1. bare W(110) versus amorphous Si3N4 with 4.3 NH2 and 4.3 NH per nm², initial uptake of MoOF4 after the inhibitor acetic acid (100 Pa; a full layer wherever it stays), precursor at 10 Pa: transition-state theory on optB88-vdW//r2SCAN+rVV10 (no better than guessing on published processes) (remark: r2SCAN+rVV10 missed its lab check on sticking probabilities; first steps on ideal surfaces, not a film's selectivity; one patch of a glass that a learned potential made; the slab has a lower form; this approach missed its lab check on selectivity; uptake on Si3N4 is rough; uptake on W(110) is rough) log10(R_W(110)/R_Si3N4) for uptake at 400 °C -9.8